Fe2PdNiB2 (space group Cm, no. 8), +6.75% shear strain between [100] and [010] / DFT (PBEsol) / electronic density of states near the Fermi level (within about 0.4 eV): 0.738 states/eV per atom / spin polarisation of the electronic states near the Fermi level: -34.35 % / highest spin moment of any atom: 2.269 Bohr magnetons / E_strain: 11.24 meV per atom / shear component of the stress tensor: 5.647 GPa
Cr4C3N (space group Pm-3m, no. 221) / SevenNet-0 (machine-learned potential) (remark: not the ground state) / ΔEf: -0.10 eV per atom
Hf2Ti3NbN6 (space group Cm) / r2SCAN meta-GGA / electronic density of states near the Fermi level (within about 0.4 eV): 0.364 states/eV per atom
Hf2IrAgSn2 (space group R3m, no. 160), -0.8% uniaxial strain along [1-100] / PET-OMat-S+D3(BJ) (machine-learned potential) / E_strain: 0.629 meV per atom / uniaxial stress σ (positive in tension): -1.177 GPa
Mg6ZnO7 (space group C2/m, no. 12), -1% biaxial strain in the (100) plane / SevenNet-l3i5 (machine-learned potential) / cell volume per atom: 9.6 Å³/atom
NbWV2O8 (space group P2/m), +1.5% uniaxial strain along [100], other dimensions held / DFT (PBE) / electronic density of states near the Fermi level (within about 0.4 eV): 0.489 states/eV per atom / spin polarisation of the electronic states near the Fermi level: 69.78 % / highest spin moment of any atom: 1.647 Bohr magnetons / E_strain: 1.991 meV per atom / uniaxial stress σ (positive in tension): 4.349 GPa
WMoSSe3 (space group Pmn21), +1% biaxial strain in the (010) plane / PET-MAD-S 1.6+D3(BJ) (machine-learned potential) / cell volume per atom: 20.4 Å³/atom
SrPbTi2S6 (space group P4/mmm) / DFT (PBEsol) / ΔEf: -1.21 eV per atom
La2CoIn8 (space group P4/mmm, no. 123) / r2SCAN meta-GGA / ΔEf: -0.43 eV per atom
AuAsP2O7 (space group C2, no. 5), on the lattice of AuSbP2O7 / PBE0@PBE / calculated bandgap: 4.35 eV
Hg2ZnTe3 (space group C2, no. 5), -1% biaxial strain in the (001) plane / DFT (PBE) / direction-averaged hole mass mh (harmonic mean): 0.505 m0 / E_strain: 0.804 meV per atom / average in-plane stress (tensile positive): -0.383 GPa
Ta3V7Ge6 (space group P-62m, no. 189), +4.5% biaxial strain in the (10-10) plane / SevenNet-0 (machine-learned potential) / E_strain: 39.16 meV per atom / average in-plane stress (tensile positive): 8.857 GPa
CoCuSn (space group P63/mmc) / PW91 / calculated bandgap: 0.00 eV
ordered CsI0.5Br0.5 (space group P4/mmm, no. 123) / PBE+D3 / second-order elastic constant C33: 23.76 GPa / second-order elastic constant C44: 5.60 GPa
zirconium tetrabromide (space group P2/c, no. 13) / DFT-LDA / cell volume per atom: 29.1 Å³/atom
α-quartz GeO2 (space group P3221) / revPBE / calculated lowest direct bandgap: 3.408 eV; vs experiment: band gap 6.6 eV (hexagonal, quartz type)